Simulation summary

* B$_2$NAs [Cmm2, orthorhombic]: GFN1-xTB (tight binding) volume 13.3 Å³ per atom
* MoSiC$_2$ [P-4m2, tetragonal]: RPBE volume 12.1 Å³ per atom